* aqueous cleavage of the Si-H bond of Si(OSiH3)(SiH3)2-H (a cluster model of silicon's native oxide) by acid hydrolysis with H3O⁺, 3 more waters included explicitly, 1 mol dm⁻³ etchant, proceeds directly with no adduct: r2SCAN-D4/SMD//B3LYP-D4 (remark: this method missed its lab check; the change with temperature is unreliable; a structure keeps a stray imaginary mode; probably too high, as the hydronium must stay beside the bond) log₁₀(k_TST/s⁻¹) per bond (80 °C, [etchant] = 1 M) -5.3, log₁₀(k_TST/s⁻¹) per bond (160 °C, [etchant] = 1 M) -3.8
* EtOH adsorbed on fluorinated wurtzite ZnO(0001), with 5.6 bridging F per nm², coverage 0.92 per nm², intact: HSE06-D3//r2SCAN+rVV10 (remark: not checked against measurements; the slab has an unscreened polarization field; a bond of the surface opens) ΔE_ads (negative means binding) -1.40 eV
* amorphous In-Zn oxide (In:Zn = 1:3), O atom (neighbours Zn at 1.90 Å (which has 4 O), Zn at 1.95 Å (4 O), Zn at 2.01 Å (4 O), In at 2.16 Å (5 O)), defect-free, quenched sample 7: r2SCAN ΔSCF (remark: not checked against measurements; a learned potential made the glass) ΔE_B(O 1s) with respect to the pristine-film O average 0.25 eV
* wurtzite GaN alloyed with Be and Ge at 4.17% and 4.17% of the cation sites, respectively, zero pressure, one Ga44Be2Ge2N48 SQS: r2SCAN+rVV10 (remark: not checked against measurements) k_t^2 1.4 %
* amorphous In-Ga oxide (In:Ga = 1:5), O atom (bonded to 4 Ga; 3.13 Å from the defect) at an O vacancy holding two H (charge +2; as one H on metal and a hydroxyl; the missing O was bonded to 3 Ga; nearest metals Ga at 1.9 Å, Ga at 1.9 Å, Ga at 3.1 Å, Ga at 3.8 Å and Ga at 3.9 Å): r²SCAN (remark: not checked against measurements; a learned potential made the glass; without the cell's charged background, about 0.2 eV higher per unit of positive charge; with the core hole its sign may differ) O 1s binding energy shift in the initial-state approximation, relative to the O mean in the pristine film 0.33 eV, O 1s binding energy shift without final-state effects, relative to the same atom in the absence of the defect 0.39 eV
* ScF3(100) at its fivefold site, reaction Sc* + 3 F* + 3 C2H6(g) → Sc vacancy + Sc(C2H5)3(g) + 3 HF(g) at a top Sc atom (originally bonded to 5 F), 1.62 nm² cell: RPBE//r2SCAN+rVV10 (remark: r2SCAN+rVV10 missed its lab check on which materials etch; includes a rearrangement of the surface; the vacancy's form may be peculiar to r2SCAN+rVV10) overall reaction energy, normalised to the number of atoms removed 12.77 eV
* amorphous In-Ga-Zn-O (In:Ga:Zn = 2:3:1), Ga atom (bonded to 4 O; 2.56 Å from the defect) at interstitial H (charge +1; as a hydroxyl; nearest metals Zn at 2.5 Å, Ga at 2.6 Å, In at 2.6 Å, In at 2.7 Å and In at 2.7 Å): r²SCAN (remark: such values missed their lab check; a learned potential made the glass) ⁷¹Ga quadrupolar coupling constant C_Q -17.1 MHz, electric field gradient asymmetry parameter 0.85
* Si(110) slab with H atoms on the remaining surface sites, gain peak (mostly the Si-H stretch of SiH bonded to Ge and two Si) in the infrared difference spectrum (after less before, reacting groups only, field normal to the surface, 20 cm-1 line width) of the step BH3(g) → BH2* + H* (at two bonded surface atoms (bare Ge and bare Ge)), 1.3 nm² supercell: r2SCAN+rVV10 (remark: the product may have lower forms) harmonic wavenumber 2154 cm⁻¹
* amorphous In-Ga-Zn-O (In:Ga:Zn = 4:1:1), O atom (bonded to 3 In; 3.47 Å from the defect) at interstitial H (charge +1; as a hydroxyl; nearest metals Zn at 2.5 Å, In at 2.6 Å, In at 2.6 Å, In at 3.3 Å and Zn at 3.4 Å): LAK on r2SCAN geometries (remark: such values missed their lab check; a learned potential made the glass) ¹⁷O quadrupolar coupling constant C_Q 4.88 MHz
* stibnite antimony(III) sulfide, W at the Sb position, Wyckoff position 4c, coordinated by 5 S at an average distance of 2.70 Å: HSE max. stable charge state q 3 e
* adsorbate-free NiO(100), top Ni atom (originally bonded to 5 O) carrying 2 Cl and 1 CO (the surface has 2 H on its O atoms), surface unit cell of 1.38 nm²: r2SCAN+rVV10 (remark: a state may be metastable) Ni Bader charge 0.99 e, total ligand charge by Bader partitioning -1.36 e, distance the Ni atom is displaced outwards 2.02 Å, shortest bond length between the Ni atom and the surface 1.95 Å, remaining back-bond count of the Ni atom to the surface 1
* hydroxylated (111) surface of bixbyite-type In2O3 with a bridging OH coverage of 3.4 nm⁻², Zn atom (in HOZn; bonded to O, and to 2 O of the surface) of the adsorbed product of the step O-ZnEt* + H2O → O-Zn(OH)* + C2H6 (earlier: ZnEt2 binds at O-H and loses Et as C2H6), surface concentration Γ = 0.56 nm⁻²: PBEsol ΔSCF on r2SCAN+rVV10 geometries (remark: not checked against measurements; the product may have lower forms) core-level Zn 2p3/2 binding-energy shift relative to Zn bonded to 2 C in gaseous ZnEt2 -1.72 eV
* theta-aluminium oxide, Al vacancy adjacent to N at the O position, charge 0, at a 3-fold site of O, Cs symmetry, local vibrational mode: the only one, mainly a stretch of O-N: r²SCAN fractional contribution of the defect's nitrogen atom to the kinetic energy of the mode 0.54, fractional contribution to the kinetic energy of the mode from one oxygen atom located 1.28 Å from the defect nitrogen 0.45
* ferroelectric orthorhombic hafnium dioxide, Y at the Hf position adjacent to Ti at the Hf position, charge 0, spin 1/2, about C1 symmetry, nucleus: Hf with 7 O at 2.03 to 2.25 Å, 2.25 Å from the atom with the most spin: HSE (remark: hardly checked against measurements for such a metal; a lower, rearranged state exists; the electron may be partly the host's own; the isotropic part lacks core polarization) ¹⁷⁷Hf Fermi contact hyperfine interaction -9.99 MHz, ¹⁷⁷Hf dipolar HFC A_dip (A∥ = A_iso + 2A_dip) 0.24 MHz
* molecular O2 at an interstitial site in a-Ga-Zn-O (Ga:Zn atomic ratio 1:1): DD-PBE0 (remark: a learned potential made the glass; not checked against measurements, and a related check on crystals missed) standard deviation of the effective U across sites neighboring voids 0.49 eV
* one Br atom on a free-standing trigonal-prismatic (1H) MoS2 monolayer with one missing S in each face at the closest possible spacing: rev-vdW-DF2 on r2SCAN+rVV10 geometries (remark: r2SCAN+rVV10 missed the one such barrier measured; bonds of the sheet break open; new bonds form within the sheet; the atom probably desorbs more easily than it passes; partly strain, at r2SCAN+rVV10's lattice constant) activation energy for crossing the sheet from the site where it lands 3.88 eV
* short-circuited metal-insulator-metal stack (metal: Ni(111), insulator: wurtzite Al0.67Sc0.33N(0001)), 8 cation layers thick, ordered alloy with zigzag minority-cation chains, fcc Ni strained to match the film, abrupt interfaces, single domain, layers numbered from the interface the polarization points away from: r2SCAN+rVV10 (remark: not checked against measurements) out-of-plane component of the cation–anion relative polar displacement for cation layer 1 0.50 Å, out-of-plane component of the cation–anion relative polar displacement for cation layer 2 0.50 Å, out-of-plane component of the cation–anion relative polar displacement for cation layer 3 0.50 Å, out-of-plane component of the cation–anion relative polar displacement for cation layer 4 0.51 Å, out-of-plane component of the cation–anion relative polar displacement for cation layer 5 0.51 Å, out-of-plane component of the cation–anion relative polar displacement for cation layer 6 0.51 Å
* monoclinic gallia, Se at the O position, O site surrounded by 4 Ga atoms averaging 2.01 Å away, m_tot(q = +4) = 0 μB, m_tot(q = +3) = 1 μB, q = +3 not in its ground-state configuration: HISS + one-dimensional multiphonon theory with HSE06 coupling (remark: it has rearranged away from the named sites; one charge is never the lowest (negative U); an unsure charge correction; from an extrapolated curve; other routes probably dominate; such values missed their lab check badly, and real capture can be far faster) electron trapping cross-section at 300 K, direct multiphonon mechanism, trap charge +4 before capture 2.2e-16 cm²
* H loss from Si3H8* to form SiH3SiH2SiH2* and H* on the Si-terminated (112) facet of tetragonal-phase WSi2 already carrying 14.5 Si adatoms per nm², 1.24 nm² surface supercell: harmonic transition-state theory on r2SCAN+rVV10//rev-vdW-DF2 (remark: the same calculation in rev-vdW-DF2 missed its lab check on clean surfaces' barriers; the surface itself rearranges; an adsorbed state may be short-lived; the barrier may be far too high, as the path may not begin at the reactant's lowest pose; the search may have missed a lower arrangement of the layer) log10 of the reverse rate constant in s⁻¹ at 300 °C, per site at unit coverages -4.6
* gas-phase dissociative electron attachment e⁻ + W(CO)5(NCMe) → W(CO)4(NCMe)⁻ + CO, NCMe: acetonitrile: r2SCAN-D4//ωB97X-D3(BJ) (remark: not checked against measurements) thermochemical threshold at 0 K 0.21 eV
* 0.25 ML O(fcc)/Pt(111)-(2×2), O atom (in C9H9O3Ru; bonded to C; O-C 1.17 Å; one of 2 alike) of the adsorbed product of the step Ru(dmbd)(CO)3 → C9H9O3Ru* + H* (Ru(dmbd)(CO)3 dissociates at a C-H bond of one of the diene's methyls; dmbd = 2,3-dimethylbutadiene), surface concentration Γ = 0.94 nm⁻²: RPBE ΔSCF on r2SCAN+rVV10 geometries (remark: not checked against measurements; the program warned about the relaxation's electronic state; the product may have lower forms) O 1s CLS after adding the surface's pre-adsorption work function (ref. O bonded to C in Ru(dmbd)(CO)3 gas) -2.44 eV
* amorphous In-Ga-Zn oxide (In:Ga:Zn = 5:1:6), O atom (bonded to 1 In, 1 Ga and 2 Zn; 3.51 Å from the defect) at interstitial H (charge -1; as a hydroxyl; nearest metals Zn at 2.6 Å, In at 2.7 Å, Ga at 2.8 Å, In at 2.9 Å and In at 2.9 Å): r²SCAN (remark: not checked against measurements; a learned potential made the glass; it may ionize in a larger cell; metals trap two of the electrons, and in HSE06 such forms are almost never as stable as charge +1; without the cell's charged background, about 0.2 eV higher per unit of positive charge; with the core hole its sign may differ) O 1s binding energy shift in the initial-state approximation, relative to the O mean in the pristine film 0.17 eV, O 1s binding energy shift without final-state effects, relative to the same atom in the absence of the defect 0.01 eV
* elementary step CH3CH* + * → CH3C* + H* on Ni2Al3(10-11) with Al termination: RPBE//rev-vdW-DF2 (remark: not checked against measurements) energy of reaction with all species adsorbed separately -0.24 eV
* amorphous In-Ga-Zn oxide (In:Ga:Zn = 1:2:1), O atom (bonded to 1 In and 2 Ga at 1.82 to 2.14 Å), defect-free, quenched sample 8: LAK on r2SCAN geometries (remark: such values missed their lab check; a learned potential made the glass) ¹⁷O quadrupolar coupling constant C_Q 4.23 MHz
* layered hexagonal (held flat) AlN with B on 8.33% of the cation sites and Y on 8.33% of the cation sites, stress-free, one quasi-random Al40B4Y4N48 cell: HSE06 on r2SCAN+rVV10 geometries (remark: not checked against measurements) energy relative to the wurtzite phase 267.6 meV per formula unit
* amorphous In-Ga-Zn-O (In:Ga:Zn = 1:1:4), Zn atom (neighbours O at 1.91 and 1.93 Å; H at 1.64 Å; nearest metal Zn at 2.57 Å; 1.64 Å from the defect) at an O vacancy with one H 2.9 Å away (charge -1; as H on metal; the missing O was bonded to 4 Zn; the metals nearest to the vacant site are Zn at 1.1 Å, Zn at 1.6 Å, Zn at 2.2 Å, Zn at 3.2 Å and Zn at 3.3 Å): r2SCAN ΔSCF (remark: not checked against measurements; a learned potential made the glass; metals trap two of the electrons, and in HSE06 such forms are almost never as stable as charge +1; includes a lasting rearrangement of the glass; without the cell's charged background, about 0.2 eV higher per unit of positive charge) ΔE_B(Zn 2p) with respect to the pristine-film Zn average 0.28 eV
* gaseous VI3, name: vanadium triiodide: G0W0@ωB97X-D3(BJ)//ωB97X-D3(BJ) (remark: not checked against measurements) ionisation energy of occupied level 7, counted from the highest, degenerate levels grouped 10.6 eV, ionisation energy of occupied level 8, counted from the highest, degenerate levels grouped 10.6 eV, ionisation energy of occupied level 9, counted from the highest, degenerate levels grouped 11.1 eV, ionisation energy of occupied level 10, counted from the highest, degenerate levels grouped 11.1 eV, ionisation energy of occupied level 11, counted from the highest, degenerate levels grouped 11.3 eV, ionisation energy of occupied level 12, counted from the highest, degenerate levels grouped 11.4 eV
* Σ7 (321) symmetric tilt boundary about [-111] in CsCl-type NiAl with manganese in place of nickel, solute coverage 3.26 atoms/nm²: PBEsol + Landauer transport (remark: the same calculation in r2SCAN missed its lab check on pure metals' clean boundaries; the functionals differ widely on the added resistance; what a magnetic solute adds depends strongly on the functional; may not be converged) specific resistance for spin-up electrons 1.32 fΩ m², specific resistance of the spin-down channel 2.02 fΩ m²
* Hf-doped wurtzite Al0.75Sc0.25N with Hf on 6.25% of cation sites and charge-compensating vacancies on 2.08% of cation sites, (0001)-oriented film at -1% epitaxial strain, biaxial, one Al32Sc12Hf3N48 special quasirandom structure, uniform switching through the hexagonal layered (h-BN-type) phase: GGA-PBEsol (remark: not checked against measurements) barrier height for polarization switching 212.7 meV per formula unit, energy difference between the reversed and initial states at fixed dopant positions 8.3 meV per formula unit, spontaneous polarization P_s (half the switched charge along c) 106.7 μC cm⁻²
* a-Ga-Zn-O (cation ratio Ga:Zn = 2:1), Ga atom (bonded to 4 O; 2.71 Å from the defect) at an O vacancy holding one H (charge +1; as H on metal; the missing O was bonded to 3 Ga; nearest metals Ga at 1.6 Å, Ga at 2.2 Å, Ga at 2.7 Å, Zn at 3.2 Å and Ga at 3.5 Å): r²SCAN (remark: not checked against measurements; a learned potential made the glass; without the cell's charged background, about 0.2 eV higher per unit of positive charge; with the core hole its sign may differ) Ga 1s binding energy shift in the initial-state approximation, relative to the Ga mean in the pristine film 0.55 eV, Ga 1s binding energy shift without final-state effects, relative to the same atom in the absence of the defect 0.25 eV
* a-HfO2/ML-WSe2, Hf atom (bonded to 6 O at 2.01 to 2.18 Å; 2.2 Å from the defect's centre; 6.0 Å into the amorphous HfO2 from the interface) at an O vacancy (charge +2; 6.4 Å into the amorphous HfO2 from the interface) in a stack: HSE06 ΔSCF on HSE06+D3(BJ) geometries (remark: atoms' shifts narrowly missed their lab check; one small model of the interface; includes a wider rearrangement of the stack; an unsure alignment; atoms move off their sites; the defect has rebonded away from its first site; the frozen core made Hf's shifts 21% too large in test molecules) ΔBE (Hf 4f, same atom, with defect minus without) 0.41 eV
* GaN(0001) (0.75 ML OH and 0.25 ML H2O filling the Ga top sites) + 3.8 HCl adsorbed per nm², surface unit cell of 1.05 nm²: r2SCAN+rVV10 (remark: a rebuilt layer, which a real surface needn't reach; the polar slab has an unscreened field; the starting surface has a lower form) mean net atomic charge (Bader) after modification, surface N with 1 added H neighbors -1.50 e